DFT results

With r2SCAN+rVV10, we obtain for a short-circuited TiN(111)/AlN(0001)/TiN(111) capacitor with a wurtzite film and Ti-terminated electrodes (8 cation planes thick, rock-salt TiN strained to fit the film, abrupt single-domain model, with 1/3 N removed for each outermost cation at its top interface, polarized toward the top interface) (remark: not checked against measurements; includes any change in the interface's reconstruction) an energy change from the stoichiometric interface (relative to N2 at 0 K, uncorrected) of 4.30 eV per N removed.